Task: estimate the ωB97X-D3(BJ) result for the transition state of the gas-phase abstraction TiCpCl3 + GeH3 → TiCpCl2 + GeH3Cl (S = 1/2 pathway).
Answer: Ti-Cl distance (breaking bond) 2.22 Å, Ti-Cl Mayer bond order (breaking bond) 1.02, Ge-Cl distance (forming bond) 3.04 Å and Ge-Cl Mayer bond order (forming bond) 0.14